First-principles data

We ran harmonic transition-state theory on rev-vdW-DF2 on Si3H8(ads) → SiH3SiHSiH3(ads) + H(ads) over Cl-precovered (7.2 per nm²) Ru/Si-terminated RuSi(110) of the CsCl type (0.97 nm² cell) (remark: this method missed its lab check on clean surfaces' barriers; the surface itself rearranges; the layer rearranges into a higher form than its reference, and a lower one may exist; it may split as it lands; the barrier may be too high, as the path starts above the reactants' lowest state) and found that its log10 of the forward rate constant in s⁻¹ (200 °C) is 2.8, its log10 of the forward rate constant in s⁻¹ (300 °C) is 4.6 and its log10 of the forward rate constant in s⁻¹ (400 °C) is 5.9.

When a shorted thin-film capacitor of wurtzite-structured Ga0.67Sc0.33N(0001) with Si-terminated NiSi2(111) as top and bottom electrodes (8 cation planes thick, ordered alloy with zigzag chains of the rarer cation, fluorite-type NiSi2 strained to fit the film, abrupt single-domain model) is calculated with PBEsol on r²SCAN+rVV10 geometries (remark: not checked against measurements), the out-of-plane electric field in the film (negative if it opposes the polarization) is -0.4 MV/cm.

We ran DFT-HSE06 on polar Pca2₁ HfO2 with cation-site fractions of 3.12% Sr and 6.25% Nb (stress-free, one quasi-random Hf29Nb2SrO64 cell) (remark: not checked against measurements) and found that its lattice constant a is 5.257 Å, its lattice constant b is 5.041 Å and its lattice constant c is 5.072 Å.

We ran DFT-PBEsol on Sc/W co-doped tetragonal ZrO2 (P42/nmc) with 6.25% Sc and 3.12% W on the cation sites (stress-free, one quasi-random Zr29Sc2WO64 cell) (remark: not checked against measurements) and found that its shortest edge of the pseudocubic cell is 5.067 Å, its middle edge of the pseudocubic cell is 5.067 Å and its longest edge of the pseudocubic cell is 5.170 Å.

When the band of the antisymmetric N-H stretch of weakly hydrogen-bonded NH2 bonded to Ga (4 modes per cell) at the reacting site before the step N-H* + HfCl4 → N-HfCl3* + HCl on GaN(10-10), with one NH2 on each top Ga and one H on each top N (1.0 nm² cell) is calculated with rev-vdW-DF2, the harmonic wavenumber (intensity-weighted mean) is 3405 cm-1.

When an O atom (of a hydroxyl; neighbours Ga at 1.88 Å (which has 4 O), Zn at 1.99 Å (4 O); H at 0.989 Å; 0.99 Å from the defect) at interstitial H (charge +1; as a hydroxyl; nearest metals Ga at 2.4 Å, Zn at 2.4 Å, Zn at 2.4 Å, Zn at 2.7 Å and Zn at 2.9 Å) in a-Ga-Zn-O (cation ratio Ga:Zn = 1:2) (1 eV broadening, energy scale calibrated to ZnO's measured peak) is calculated with r²SCAN with a full core hole (remark: not checked against measurements; a learned potential made the glass; includes a lasting rearrangement of the glass), the peak cross-section of the O K-edge absorption (the only peak) is 1.92 Mb.

We ran r²SCAN+rVV10 on the band of the symmetric Si-Cl stretch of Cl bonded to Si (mixed with the skeletal bend at Si bonded to C, two Cl and O; one mode per cell) at the reacting site before the step O-H* + O-Si(nPr)Cl2* → (O)2Si(nPr)Cl* + HCl (earlier: Si(nPr)Cl3 binds at O-H and loses Cl as HCl) on amorphous SiO2 with 4.1 OH/nm² (1.5 nm² cell) (remark: such values missed their lab check in r2SCAN+rVV10; one small patch, and a learned potential made the glass; less sure, as it couples to atoms that were held) and found that its harmonic wavenumber is 507 cm-1 and its harmonic wavenumber with D in place of H is 486 cm-1.

We ran HSE06 + one-dimensional multiphonon theory on Be on Ga's site in β-Ga2O3 in C2/m (on the Ga site with 4 O neighbours at a mean 1.84 Å, net spin 2 μB at charge +1 and 1 μB at charge 0) (remark: the same atoms are lower as another defect; the host also self-traps holes; from an extrapolated curve; such values missed their lab check badly, and real capture can be far faster) and found that its direct multiphonon capture cross-section at 300 K (hole capture at charge 0) is 1.4e-16 cm², its direct multiphonon capture cross-section at 150 K (hole capture at charge 0) is 1e-16 cm², its direct multiphonon capture cross-section at 450 K (hole capture at charge 0) is 1.7e-16 cm², its direct multiphonon capture coefficient at 300 K (hole capture at charge 0) is 8.3e-10 cm³/s and its activation energy of the capture cross-section near 300 K (hole capture at charge 0) is 0.02 eV.

When an N vacancy near the interface of SiO2 on Si3N4 (model 2) (4.9 Å into the amorphous Si3N4 from interface 2, at a site bonded to 3 Si) is calculated with DFT-HSE06 (remark: one site in one model; a metastable level; the carrier is trapped on other atoms nearby; its rebonding leaves an atom further out short of a bond; this method missed its lab check), the mass-weighted displacement ΔQ between the charge states (+3/+2) is 3.6 amu^½ Å.

We ran ωB97M-V/C-PCM//B3LYP-D4 on the NH3-aided aqueous reaction of water with the SiGe model cluster GeH(SiH3)(OH)-SiH3 that breaks the Ge–Si bond (3 further explicit waters, etchant at 1 mol/L, associative path) (remark: this method missed its lab check; in ωB97M-V/SMD it lies below a neighboring minimum, so is no barrier from that side) and found that its Gibbs energy of the first transition state relative to the separated reactants (Ge-O forms and H transfer, 25 °C) is 45.3 kJ/mol.

We ran r²SCAN on HSE06 geometries on Ga on Si's site next to interstitial Cr in diamond cubic Si in Fd-3m (charge 0, spin 5/2, about C3v symmetry, nucleus: Si with 4 Si at 2.35 to 2.42 Å and 1 Cr at 2.76 Å, 2.76 Å from the atom with the most spin, mean of 3 alike) and found that its net spin on the atom (in its Voronoi cell) is 0.060 electrons.

We ran RPBE//rev-vdW-DF2 on the reaction HI* → H* + I* on Si-terminated tetragonal WSi2(112) precovered with 14.5 O per nm² (1.24 nm² cell) (remark: the layer has a lower arrangement that the search missed; the barrier may be too high, as the path starts above the reactants' lowest state; the surface itself rearranges; the layer rearranges into a higher form than its reference, and a lower one may exist; may include a further rebuilding of the surface) and found that its energy of the transition state relative to the gas-phase reactant is 2.34 eV.

We ran DFT-r2SCAN on a Ga atom (neighbours O at 1.78, 1.90 and 1.97 Å; H at 1.54 Å; nearest metal Ga at 2.94 Å; 1.54 Å from the defect) at an O vacancy with one H 4.3 Å away (charge +1; as H on metal; the missing O was bonded to 1 In and 2 Ga; the metals nearest to the vacant site are Ga at 1.9 Å, In at 2.0 Å, Ga at 2.3 Å, In at 2.9 Å and Ga at 3.5 Å) in amorphous In-Ga oxide (In:Ga = 1:2) (remark: not checked against measurements; a learned potential made the glass; without the cell's charged background, about 0.2 eV higher per unit of positive charge; with the core hole its sign may differ) and found that its initial-state Ga 1s binding-energy shift (relative to its element's mean in the defect-free film) is 0.18 eV and its initial-state Ga 1s binding-energy shift (relative to the same atom without the defect) is -0.02 eV.

We ran PBEsol on HSE06 geometries on a Ti-on-La substitution in A-type La2O3 (charge +2, spin 1/2, about Cs symmetry, nucleus: O with 1 Ti at 1.83 Å and 3 La at 2.57 to 2.79 Å, 2.97 Å from the atom with the most spin, mean of 2 alike) and found that its isotropic ¹⁷O hyperfine coupling a is -3.15 MHz, its axial ¹⁷O hyperfine coupling b (A∥ = a + 2b) is -6.77 MHz, its quadrupole coupling eQVzz/h of ¹⁷O is -1.20 MHz and its net spin on the atom (in its Voronoi cell) is 0.043 electrons.

When a Zn-on-In substitution next to a Hf-on-In substitution in c-In2O3 (charge 0, on the In site with 6 O at 2.13 to 2.23 Å and the In site with 6 O at 2.18 Å) is calculated with DFT-r2SCAN (remark: such values missed their lab check), the initial-state O 1s binding-energy shift from the perfect crystal (mean over 2 atoms 1.4 Å from the defect's centre) is -0.18 eV, the initial-state O 1s binding-energy shift from the perfect crystal (one atom 2.5 Å from the defect's centre) is -0.23 eV, the initial-state O 1s binding-energy shift from the perfect crystal (one atom 2.8 Å from the defect's centre, the lower in value of 2 sorts there) is -0.26 eV, the initial-state O 1s binding-energy shift from the perfect crystal (one atom 2.8 Å from the defect's centre, the higher in value of 2 sorts there) is 0.08 eV, the initial-state O 1s binding-energy shift from the perfect crystal (one atom 2.9 Å from the defect's centre) is 0.02 eV and the initial-state O 1s binding-energy shift from the perfect crystal (one atom 3.1 Å from the defect's centre) is 0.10 eV.

We ran BEEF-vdW on rev-vdW-DF2 geometries on an ordered monolayer of the carboxylic acid C12H24O2 (R-COOH → RCOO* + H*, R = undecyl, H* on a surface anion) on bare AlN(10-10) (3.24 molecules per nm², 1 per cell) (remark: not checked against measurements) and found that its reaction energy per molecule (from the uncoated surface and the gas, negative if favourable) is -5.06 eV.

We ran BEEF-vdW on rescaled rev-vdW-DF2 geometries on subsurface interstitial H under the Si-terminated C49-TiSi2(021) surface (axes a < c < b, the most weakly bound atom of an adsorbed layer of 9.8 H atoms/nm² (8 per cell), with the others left on the surface, most stable site 2.37 to 4.73 Å deep) (remark: the same calculation in rev-vdW-DF2 missed its lab check on pure metals; the real surface would probably be partly covered by its own adatoms; metastable, as a structure with another adatom moved lies lower) and found that its energy relative to H on the surface is 1.29 eV.

We ran PBEsol on HSE06 geometries on a Mg-on-Si substitution next to a B-on-C substitution in 4H-SiC in P63mc, #186 (4H polytype, charge -2, spin 1/2, on the quasi-cubic site of C and the quasi-cubic site of Si, about C3v symmetry, nucleus: Si with 4 C at 1.89 to 1.91 Å, 2.89 Å from the atom with the most spin) (remark: the isotropic part lacks core polarization) and found that its isotropic ²⁹Si hyperfine coupling a is -19.8 MHz and its axial ²⁹Si hyperfine coupling b (A∥ = a + 2b) is -0.38 MHz.

We ran PBEsol on HSE06 geometries on an As vacancy next to a Zn-on-Ga substitution in ZB GaAs (charge +1, spin 1/2, about Cs symmetry, nucleus: As with 4 Ga at 2.45 to 2.47 Å, 2.46 Å from the atom with the most spin, mean of 2 alike) (remark: this charge is never the stable one; the isotropic part lacks core polarization; in a test radical the isotropic part was over 25% off the all-electron value) and found that its isotropic ⁷⁵As hyperfine coupling a is 15.9 MHz and its axial ⁷⁵As hyperfine coupling b (A∥ = a + 2b) is 11.3 MHz.

We ran PBEsol ΔSCF on r²SCAN+rVV10 geometries on a surface O atom (bonded to 3 Hf, and to Mg of the adsorbate; 0.6 Å below the adsorbate-free surface's top heavy atom; one of 2 alike) beside intact adsorbed MgCp2 on bare m-HfO2(-111) surface (coverage 0.76 per nm²) (remark: its lab check passed, but had no case like this; partly dissociated, with a bond stretched by over 18%) and found that its core-level O 1s binding energy (from the vacuum level of the adsorbate-free surface, calibrated to one measured line) is 535.31 eV and its core-level O 1s binding-energy shift (relative to the substrate's own line) is -0.34 eV.

When a near-interface interstitial H atom in the SiO2-on-GaN(1-100) stack (2.1 Å into the amorphous SiO2 from interface 1, bonded to 1 O at charge +1, bonded to 1 Ga at charge -1) is calculated with DFT-r2SCAN (remark: one site in one model; shallow levels aren't counted), the stable charge across the gap of GaN is 1 e.

We ran LAK on r²SCAN geometries on an O atom (bonded to 3 In and 1 Ga; 2.44 Å from the defect) at interstitial H (charge -1; as H on metal; nearest metals In at 1.9 Å, In at 1.9 Å, In at 2.4 Å, In at 3.1 Å and In at 3.2 Å) in a-In-Ga-O (cation ratio In:Ga = 3:1) (remark: such values missed their lab check; a learned potential made the glass; usually not the lowest form at this charge) and found that its quadrupole coupling C_Q of ¹⁷O is -3.54 MHz.

We ran LAK on r²SCAN geometries on an In atom (bonded to 5 O; 3.59 Å from the defect) at interstitial H (charge -1; as a hydroxyl; nearest metals Ga at 2.4 Å, Zn at 2.4 Å, In at 2.7 Å, Ga at 3.0 Å and Ga at 3.0 Å) in amorphous phase of In-Ga-Zn-O with 1:3:2 cation stoichiometry (remark: such values missed their lab check, which had only other elements; a learned potential made the glass; metals trap two of the electrons, and in HSE06 such forms are almost never as stable as charge +1; the sign means little, as η is near 1) and found that its quadrupole coupling C_Q of ¹¹⁵In is -225 MHz.

We ran DFT (LDA) on Al/P co-doped tetragonal Hf0.5Zr0.5O2 (P42/nmc) with 3.12% Al and 3.12% P on the cation sites (stress-free, one quasi-random Hf15Zr15AlPO64 cell) (remark: the same calculation in r2SCAN+rVV10 missed its lab check; the tetragonal cell is distorted, and is tetragonal only on average) and found that its energy relative to the polar Pca21 phase is -38.8 meV per formula unit.

We ran DFT-HSE06 on the C self-interstitial next to substitutional Sn in cubic diamond (C) (in its lowest form at each charge) (remark: depends on the cell's size) and found that its relaxation volume (charge +1, Fermi level at the valence band top) is 26.0 Å³, its relaxation volume (charge +1, Fermi level at the conduction band bottom) is 26.9 Å³, its slope of the formation energy with tensile biaxial strain in the (001) plane (charge +1, Fermi level at the valence band top, minimum over orientations) is -1504 meV/%, its slope of the formation energy with tensile biaxial strain in the (001) plane (charge +1, Fermi level at the valence band top, maximum over orientations) is -1029 meV/%, its slope of the formation energy with tensile strain under uniaxial stress along [110] (charge +1, Fermi level at the valence band top, minimum over orientations) is -869 meV/% and its slope of the formation energy with tensile strain under uniaxial stress along [110] (charge +1, Fermi level at the valence band top, maximum over orientations) is -488 meV/%.

We ran r²SCAN+rVV10 on monoclinic (P21/c) ZrO2 with La on 6.25% of cation sites and Cl on 3.12% of anion sites (stress-free, one quasi-random Zr30La2O62Cl2 cell) (remark: not checked against measurements) and found that its mean optical permittivity is 4.95.

We ran ωB97M-V/C-PCM//B3LYP-D4 on Si-Ge bond breaking by HF2⁻(aq) in SiGe modeled as a SiH2(GeH3)-GeH3 cluster (4 further explicit waters, etchant at 1 mol/L, associative path) (remark: this method missed its lab check; no saddle was found, so a constrained structure stands in for it; in ωB97M-V/SMD it lies below a neighboring minimum, so is no barrier from that side) and found that its Gibbs energy of the second transition state relative to the separated reactants (Si-Ge breaks, 25 °C) is 72.1 kJ/mol.

When a B-on-N antisite in h-BN (at the measured lattice, charge +1, spin 1/2, about C1 symmetry, nucleus: N with 3 B at 1.44 to 1.47 Å, 2.81 Å from the atom with the most spin) is calculated with PBEsol on HSE06 geometries (remark: the state is in doubt), the isotropic ¹⁴N hyperfine coupling a is 7.31 MHz, the axial ¹⁴N hyperfine coupling b (A∥ = a + 2b) is 2.40 MHz, the quadrupole coupling eQVzz/h of ¹⁴N is -0.31 MHz and the net spin on the atom (in its Voronoi cell) is 0.037 electrons.

We ran r²SCAN+rVV10 on zinc- and hafnium-codoped wurtzite AlN, with 16.7% and 16.7% of cation sites occupied, respectively ((0001) film at +2% biaxial strain, one quasi-random Al32Zn8Hf8N48 cell, uniform polarization reversal through the layered hexagonal structure) (remark: this method missed its lab check; real films switch at far lower fields) and found that its intrinsic coercive field from the path's steepest slope (forward) is 19.9 MV/cm and its intrinsic coercive field from the path's steepest slope (backward) is 19.5 MV/cm.

When the reaction SiH3OCH(CH3)2* → SiH2OCH(CH3)2* + H* on Si/Ti-terminated Ti5Si3(0001) is calculated with optB88-vdW//rev-vdW-DF2 (remark: not checked against measurements; the program warned about an electronic state), the reaction energy (each species adsorbed separately) is -0.99 eV.

When interstitial Ta in wurtzite BeO in P63mc is calculated with r²SCAN with HSE06 band edges (remark: a lower state may be missing; not converged with the cell's size; spin-orbit coupling matters here, and is left out; less sure for a partly filled d or f shell; a charge may not be stable; an unsure finite-size correction; the host's gap may be too narrow), the transition level above valence band (-3/-5) is 9.31 eV and the transition level below conduction band (-3/-5) is 0.26 eV.

We ran RPBE on rescaled r²SCAN geometries on interstitial F in Ta5N6 in P63/mcm (under 1 bar each of HF and H2, if no compound forms) (remark: not checked against measurements; the real crystal is probably full of vacancies, unlike this ideal one) and found that its log10 of the solubility in F atoms per host atom (100 °C) is -46.3, its log10 of the solubility in F atoms per host atom (400 °C) is -27.9 and its log10 of the solubility in F atoms per host atom (800 °C) is -19.3.